DFT results

Formula; Space group; System; Theory; Bulk modulus [GPa]
B4N3P; Amm2; -; DFT-PBEsol; 284
Al5RhCo2Ir2; C2/m, No. 12; -; PET-OMat-S (machine-learned potential); 195
InFe2; P-3m1, No. 164; keeping the Fe2Al lattice; DFT-r2SCAN; 283
AlScK2F4Cl4; I4/mmm, No. 139; -; PET-MAD-S 1.6 (machine-learned potential); 51